MgTiNb (P4/nmm) was studied in r²SCAN, where its orbital-resolved DOS at E_F for Ti 3d (eV⁻¹ per Ti atom) equals 1.11 and its orbital-resolved DOS at E_F for Nb 4d (eV⁻¹ per Nb atom) equals 0.74.
TiNiZn2 (F-43m) was studied in r²SCAN, where its orbital-resolved DOS at E_F for Ti 3d (eV⁻¹ per Ti atom) equals 1.04, its orbital-resolved DOS at E_F for Ni 3d (eV⁻¹ per Ni atom) equals 0.33 and its orbital-resolved DOS at E_F for Zn 3d (eV⁻¹ per Zn atom) equals 0.015.
Within r²SCAN, Sc6GaSn2 (P-62m) is found to have an orbital-resolved DOS at E_F for Sc 3d (eV⁻¹ per Sc atom) of 0.60, an orbital-resolved DOS at E_F for Ga 4s (eV⁻¹ per Ga atom) of 0.009, an orbital-resolved DOS at E_F for Ga 4p (eV⁻¹ per Ga atom) of 0.087, an orbital-resolved DOS at E_F for Sn 5s (eV⁻¹ per Sn atom) of 0.005 and an orbital-resolved DOS at E_F for Sn 5p (eV⁻¹ per Sn atom) of 0.11.
Cs5Pb2S4 (C2/m, monoclinic) was studied in r²SCAN+rVV10, where its orbital-resolved DOS at E_F for Pb 6s (eV⁻¹ per Pb atom) equals 0.020, its orbital-resolved DOS at E_F for Pb 6p (eV⁻¹ per Pb atom) equals 0.21 and its orbital-resolved DOS at E_F for S 3p (eV⁻¹ per S atom) equals 0.043.
Within r²SCAN, YTiSn (P4/nmm) is found to have an orbital-resolved DOS at E_F for Y 4d (eV⁻¹ per Y atom) of 0.55, an orbital-resolved DOS at E_F for Ti 3d (eV⁻¹ per Ti atom) of 0.47, an orbital-resolved DOS at E_F for Sn 5s (eV⁻¹ per Sn atom) of 0.002 and an orbital-resolved DOS at E_F for Sn 5p (eV⁻¹ per Sn atom) of 0.093.
Within r²SCAN, Zr5PtGa2 (I4/mcm, tetragonal) is found to have an orbital-resolved DOS at E_F for Zr 4d (eV⁻¹ per Zr atom) of 1.15, an orbital-resolved DOS at E_F for Pt 5d (eV⁻¹ per Pt atom) of 0.20, an orbital-resolved DOS at E_F for Ga 4s (eV⁻¹ per Ga atom) of 0.027 and an orbital-resolved DOS at E_F for Ga 4p (eV⁻¹ per Ga atom) of 0.32.
BaSn4Sb2 (R-3m, rhombohedral) was studied in r²SCAN+rVV10, where its orbital-resolved DOS at E_F for Ba 5d (eV⁻¹ per Ba atom) equals 0.29, its orbital-resolved DOS at E_F for Sn 5s (eV⁻¹ per Sn atom) equals 0.064, its orbital-resolved DOS at E_F for Sn 5p (eV⁻¹ per Sn atom) equals 0.35, its orbital-resolved DOS at E_F for Sb 5s (eV⁻¹ per Sb atom) equals 0.026 and its orbital-resolved DOS at E_F for Sb 5p (eV⁻¹ per Sb atom) equals 0.17.
Ba2Sr3Ga5Sn (P-6m2, hexagonal) was studied in r²SCAN, where its orbital-resolved DOS at E_F for Ba 5d (eV⁻¹ per Ba atom) equals 0.14, its orbital-resolved DOS at E_F for Sr 4d (eV⁻¹ per Sr atom) equals 0.17, its orbital-resolved DOS at E_F for Ga 4s (eV⁻¹ per Ga atom) equals 0.017, its orbital-resolved DOS at E_F for Ga 4p (eV⁻¹ per Ga atom) equals 0.20, its orbital-resolved DOS at E_F for Sn 5s (eV⁻¹ per Sn atom) equals 0.004 and its orbital-resolved DOS at E_F for Sn 5p (eV⁻¹ per Sn atom) equals 0.24.
Within r²SCAN, HfCo4Zn (F-43m, cubic) is found to have an orbital-resolved DOS at E_F for Hf 5d (eV⁻¹ per Hf atom) of 0.46, an orbital-resolved DOS at E_F for Co 3d (eV⁻¹ per Co atom) of 1.40 and an orbital-resolved DOS at E_F for Zn 3d (eV⁻¹ per Zn atom) of 0.013.
Within r²SCAN+rVV10, Sb5Se (Imm2, orthorhombic) is found to have an orbital-resolved DOS at E_F for Sb 5s (eV⁻¹ per Sb atom) of 0.051, an orbital-resolved DOS at E_F for Sb 5p (eV⁻¹ per Sb atom) of 0.46 and an orbital-resolved DOS at E_F for Se 4p (eV⁻¹ per Se atom) of 0.29.
Sc2Ir5AlSi2 (P4/mbm, tetragonal) was studied in r²SCAN, where its orbital-resolved DOS at E_F for Sc 3d (eV⁻¹ per Sc atom) equals 0.28, its orbital-resolved DOS at E_F for Ir 5d (eV⁻¹ per Ir atom) equals 0.23, its orbital-resolved DOS at E_F for Al 3p (eV⁻¹ per Al atom) equals 0.10 and its orbital-resolved DOS at E_F for Si 3p (eV⁻¹ per Si atom) equals 0.12.
FeNi4Rh4 (I4/mmm, tetragonal) was studied in r²SCAN, where its orbital-resolved DOS at E_F for Fe 3d (eV⁻¹ per Fe atom) equals 0.58, its orbital-resolved DOS at E_F for Ni 3d (eV⁻¹ per Ni atom) equals 0.94 and its orbital-resolved DOS at E_F for Rh 4d (eV⁻¹ per Rh atom) equals 1.02.
NbV8Al2 (C2/m, monoclinic) was studied in r²SCAN, where its orbital-resolved DOS at E_F for Nb 4d (eV⁻¹ per Nb atom) equals 0.64, its orbital-resolved DOS at E_F for V 3d (eV⁻¹ per V atom) equals 0.95 and its orbital-resolved DOS at E_F for Al 3p (eV⁻¹ per Al atom) equals 0.21.
Within r²SCAN, Pt2GaSb (P-6m2) is found to have an orbital-resolved DOS at E_F for Pt 5d (eV⁻¹ per Pt atom) of 0.25, an orbital-resolved DOS at E_F for Ga 4s (eV⁻¹ per Ga atom) of 0.063, an orbital-resolved DOS at E_F for Ga 4p (eV⁻¹ per Ga atom) of 0.25, an orbital-resolved DOS at E_F for Sb 5s (eV⁻¹ per Sb atom) of 0.062 and an orbital-resolved DOS at E_F for Sb 5p (eV⁻¹ per Sb atom) of 0.44.
La2Ni3InSi4 (P-4m2, tetragonal) was studied in r²SCAN, where its orbital-resolved DOS at E_F for La 5d (eV⁻¹ per La atom) equals 0.42, its orbital-resolved DOS at E_F for La 4f (eV⁻¹ per La atom) equals 0.078, its orbital-resolved DOS at E_F for Ni 3d (eV⁻¹ per Ni atom) equals 0.40, its orbital-resolved DOS at E_F for In 5s (eV⁻¹ per In atom) equals 0.017, its orbital-resolved DOS at E_F for In 5p (eV⁻¹ per In atom) equals 0.12 and its orbital-resolved DOS at E_F for Si 3p (eV⁻¹ per Si atom) equals 0.23.
Within r²SCAN, Ta3V8Au (P3m1, trigonal) is found to have an orbital-resolved DOS at E_F for Ta 5d (eV⁻¹ per Ta atom) of 0.66, an orbital-resolved DOS at E_F for V 3d (eV⁻¹ per V atom) of 0.91 and an orbital-resolved DOS at E_F for Au 5d (eV⁻¹ per Au atom) of 0.27.